Pd2PtSn4 (C2/m)
functional: PBEsol
N(E) within ~0.4 eV of EF: 0.355 states/eV per atom
modulus of rigidity (Hill average): 38.41 GPa
Young's modulus (Voigt–Reuss–Hill average): 103.7 GPa
ω_max(Γ) of the simulation cell: 197.5 cm^-1
mixing enthalpy with respect to C2/m Pd3Sn4 and C2/m Pt3Sn4: -20.36 meV/atom
Hill-averaged Poisson ratio: 0.350

Ni3Ag (C2/m, #12)
functional: r2SCAN
N(E) within ~0.4 eV of EF: 1.034 states/eV per atom
spin polarization ratio near the Fermi energy: -71.68 %
ω_max(Γ) of the simulation cell: 271.2 cm^-1
highest spin moment of any atom: 0.851 μB

HfFe5S6 (P-31m, #162)
functional: PBEsol
remark: not the ground state
N(E) within ~0.4 eV of EF: 0.858 states/eV per atom
spin polarization ratio near the Fermi energy: -24.62 %
ω_max(Γ) of the simulation cell: 399.0 cm^-1
highest spin moment of any atom: 2.528 μB

Ta4WMo (Amm2)
functional: r2SCAN+SOC
N(E) within ~0.4 eV of EF: 0.864 states/eV per atom
mixing enthalpy with respect to Cmmm W5Mo and Cmmm Ta5Mo: -66.58 meV/atom

V2W (C2/m, #12)
functional: LDA
N(E) within ~0.4 eV of EF: 1.127 states/eV per atom

AgSn2 (I4/mcm, #140)
functional: r2SCAN-L
N(E) within ~0.4 eV of EF: 0.419 states/eV per atom

RuIr3 (Fmmm, #69)
functional: PBEsol
N(E) within ~0.4 eV of EF: 0.922 states/eV per atom

GaAl5N3As3 (P3m1, #156), in the unit cell of GaAl5N3P3
functional: LAK
N(E) within ~0.4 eV of EF: 0.057 states/eV per atom